Calculated properties

Crystal & Symmetry & System & Method & Result & measured \\
\hline
Cu3Au-type PtCu₃ & - & Ni-on-Pt substitution (Ni_Pt), on 1 of 8 sublattice sites & r2SCAN & unit-cell parameter a 3.668 angstrom; average distance from the dopant site to its 12 nearest neighbors 2.546 angstrom; per-atom volume change ΔV/V_0 -1.233 % & - \\
Fe4Pt3Ni7 & P4/mmm & Co substituting for Fe (site 2 of 2), 25% Co & PBEsol & unit-cell parameter a 2.584 angstrom; c lattice constant 24.62 angstrom; average distance from the dopant site to its 12 nearest neighbors 2.494 angstrom; per-atom volume change ΔV/V_0 -0.430 % & - \\
Mg3SSe2 & Cc & - & HSE06 & unit-cell parameter a 7.159 angstrom; lattice constant b 12.41 angstrom; c lattice constant 7.155 angstrom; mass density 2.913 g/cc; mean nearest-neighbour distance 2.494 angstrom; conventional unit cell angle β 109.4 degrees & - \\
β-PtAl & - & - & r2SCAN & unit-cell parameter a 3.066 angstrom; mass density 12.79 g/cc; mean nearest-neighbour distance 2.655 angstrom; average bond length from Pt to its 8 closest atoms 2.655 angstrom & PtAl (P213): density 12.8 g/cm³ (X-ray) \\
PtSe₂ & - & Al-on-Pt substitution (Al_Pt) in a sheet, on 1 of 12 sublattice sites & r2SCAN & unit-cell parameter a 3.679 angstrom; out-of-plane distance between the outermost atoms 2.774 angstrom; average distance from the dopant site to its 6 nearest neighbors 2.560 angstrom; change in the in-plane area per atom -1.363 % & - \\
Ga₄Al₂N₅P & Cm, monoclinic & - & r2SCAN & unit-cell parameter a 12.13 angstrom; lattice constant b 3.269 angstrom; c lattice constant 7.766 angstrom & - \\
PdNi & C2/m, monoclinic & - & PBEsol & unit-cell parameter a 8.765 angstrom; lattice constant b 2.663 angstrom; c lattice constant 4.437 angstrom; mass density 10.88 g/cc; mean nearest-neighbour distance 2.511 angstrom; conventional unit cell angle β 103.2 degrees & - \\
Mg₃Cd₄S₆Se & Cm, monoclinic & - & r2SCAN & unit-cell parameter a 13.64 angstrom; lattice constant b 4.119 angstrom; c lattice constant 12.32 angstrom & - \\
La₂Ag₃CuAl₄ & C222, orthorhombic & Sr-on-La substitution (Sr_La), on 1 of 6 sublattice sites & r2SCAN & unit-cell parameter a 6.260 angstrom; lattice constant b 6.273 angstrom; c lattice constant 10.62 angstrom; average distance from the dopant site to its 16 nearest neighbors 3.448 angstrom; per-atom volume change ΔV/V_0 0.414 % & - \\
Ca5NbN4F2 & Amm2 & - & r2SCAN & unit-cell parameter a 6.989 angstrom; lattice constant b 9.611 angstrom; c lattice constant 5.784 angstrom & - \\
Sc₃InN₄ & I4/mmm, tetragonal & Sn-on-In substitution (Sn_In), on 1 of 4 sublattice sites & r2SCAN & unit-cell parameter a 4.547 angstrom; c lattice constant 9.088 angstrom; average distance from the dopant site to its 6 nearest neighbors 2.243 angstrom; per-atom volume change ΔV/V_0 -0.408 % & - \\
TiTa2Sb & P42/mmc & - & r2SCAN & unit-cell parameter a 5.289 angstrom; c lattice constant 5.189 angstrom & - \\
V5Sb4 & I4/m & - & r2SCAN & unit-cell parameter a 9.826 angstrom; c lattice constant 3.465 angstrom & a = 9.81, c = 3.5 Å (Ti5Te4 type) \\
Fr₂Se & Fm3̄m, cubic & - & HSE06 & unit-cell parameter a 8.599 angstrom; mass density 5.485 g/cc; mean nearest-neighbour distance 3.723 angstrom; shortest interatomic distance 3.723 angstrom & - \\
Zr₆AuGa & Pm3̄, cubic & Si-on-Ga substitution (Si_Ga), on 1 of 4 sublattice sites & r2SCAN & unit-cell parameter a 5.487 angstrom; average distance from the dopant site to its 12 nearest neighbors 3.047 angstrom; per-atom volume change ΔV/V_0 -0.446 % & - \\
Ca2CuAu & Cmmm & - & r2SCAN & unit-cell parameter a 5.065 angstrom; lattice constant b 5.066 angstrom; c lattice constant 7.101 angstrom; mass density 6.209 g/cc; mean nearest-neighbour distance 3.088 angstrom; average bond length from Cu to its 8 closest atoms 3.084 angstrom & - \\
NbPt₉Zn₂ & P4/mmm, tetragonal & - & r2SCAN & unit-cell parameter a 3.930 angstrom; c lattice constant 11.69 angstrom & - \\
Hg₆SSe₅ & P1, triclinic & I-on-Se substitution (I_Se) (site 5 of 5), on 1 of 10 sublattice sites & r2SCAN & unit-cell parameter a 4.389 angstrom; lattice constant b 7.615 angstrom; c lattice constant 11.62 angstrom; average distance from the dopant site to its 4 nearest neighbors 3.102 angstrom; per-atom volume change ΔV/V_0 3.482 % & - \\
In₃GaN₄ & I4̄2m, tetragonal & Sn-on-In substitution (Sn_In) (site 2 of 2), Sn doping level: 8.33% & r2SCAN & unit-cell parameter a 4.876 angstrom; c lattice constant 9.757 angstrom; average distance from the dopant site to its 4 nearest neighbors 2.119 angstrom; per-atom volume change ΔV/V_0 0.474 % & - \\
Mg₃CdSe₄ & P4̄3m, cubic & Zn-on-Cd substitution (Zn_Cd), on 1 of 8 sublattice sites & r2SCAN & unit-cell parameter a 5.978 angstrom; average distance from the dopant site to its 4 nearest neighbors 2.486 angstrom; per-atom volume change ΔV/V_0 -0.719 % & - \\
V₆RhGa & Pm3̄, cubic & Au-on-Rh substitution (Au_Rh), on 1 of 4 sublattice sites & r2SCAN & unit-cell parameter a 4.760 angstrom; average distance from the dopant site to its 12 nearest neighbors 2.698 angstrom; per-atom volume change ΔV/V_0 0.892 % & - \\
RuIr₃ & I4/mmm, tetragonal & Co-on-Ir substitution (Co_Ir) (site 2 of 2), on 1 of 24 sublattice sites & r2SCAN & unit-cell parameter a 3.819 angstrom; c lattice constant 7.642 angstrom; average distance from the dopant site to its 12 nearest neighbors 2.690 angstrom; per-atom volume change ΔV/V_0 -0.576 % & - \\
Mg₂CdHg₄Te₇ & Cm, monoclinic & As-on-Te substitution (As_Te) (site 5 of 7), on 1 of 21 sublattice sites & r2SCAN & unit-cell parameter a 7.984 angstrom; lattice constant b 4.608 angstrom; c lattice constant 26.41 angstrom; average distance from the dopant site to its 4 nearest neighbors 2.580 angstrom; per-atom volume change ΔV/V_0 -1.234 % & - \\
Sc₅S₇ & C2/m, monoclinic & O-on-S substitution (O_S) (site 4 of 4), on 1 of 21 sublattice sites & r2SCAN & unit-cell parameter a 11.95 angstrom; lattice constant b 3.547 angstrom; c lattice constant 11.13 angstrom; average distance from the dopant site to its 5 nearest neighbors 2.435 angstrom; per-atom volume change ΔV/V_0 -1.593 % & - \\